Compound; Space group; Case; Functional; Result
CsIn₂ClBr₂; I4/mmm, #139; -; HSE06; "computed smallest direct gap 2.825 eV; hole mass (harmonic mean over directions) 0.525 m_e; elastic constant C11 21.83 GPa; elastic constant C12 14.94 GPa; elastic constant C13 5.71 GPa; elastic constant C33 25.87 GPa"
stannite-type Cu₂CdGeTe₄; -; -; r2SCAN+rVV10; computed smallest direct gap 0.199 eV
Ge₃S₂Te; P3̄m1, #164; -; MN12-SX; computed smallest direct gap 1.259 eV
B3As2Sb; I-4m2; +2% biaxial strain in the (001) plane; HSE06; computed smallest direct gap 1.294 eV
FrCsAgGaCl₆; F4̄3m, #216; fixed FrCsAgInCl₆ cell; N12-SX; computed smallest direct gap 2.353 eV
rubidium silver rhodium hydride (Rb₂AgRhH₆); P3̄m1, #164; -; r2SCAN+D3(BJ)-ATM; computed smallest direct gap 2.665 eV
P₂Se₅; Fdd2, #43; -; HSE06; computed smallest direct gap 2.266 eV
magnesium zinc selenide (MgZnSe₂); R3m, #160; (0001) biaxial strain, ε_∥ = +3%, ε_⊥ = 0; r2SCAN; computed smallest direct gap 1.914 eV